Task: estimate the r2SCAN meta-GGA result for Ni2Pd4CuZn (I4/mmm) (remark: the magnetic order is undecided).
Answer: net magnetic moment 0.32 μB per atom

Task: estimate the r2SCAN+rVV10 result for SrMg2As2 (P-3m1).
Answer: volume 24.8 Å³ per atom

Q: What does r2SCAN+U fit to orders give for Ni4MnO5 (R-3m) (transition: Néel)?
A: The magnon bandwidth by the fit to orders is 120 meV.

Task: estimate the GGA-PBEsol result for Zr2N2Te (I4/mmm) (compare: structure).
Answer: volume in PBEsol 16.94 Å³ per atom and formation energy in PBEsol -1.453 eV per atom

Task: estimate the r2SCAN meta-GGA result for NaAgF3 (C2/c).
Answer: volume 14.0 Å³ per atom

In experiments on FeSe (P4/nmm), the density is 6.7 g/cm³ (300 K) and the cohesive energy is 707 kJ/mol (heats of formation).
Q: What does r2SCAN+rVV10 give for PbO-type iron selenide?
A: The density is 5.33 g/cm³ and the cohesive energy is 4.20 eV/atom.

Task: estimate the r2SCAN meta-GGA result for CaNi5As3 (Cmcm).
Answer: formation energy -0.54 eV per atom

Q: What does r2SCAN meta-GGA give for Rb(ClO4)He (F-43m)?
A: The net magnetic moment is 0.00 μB per atom.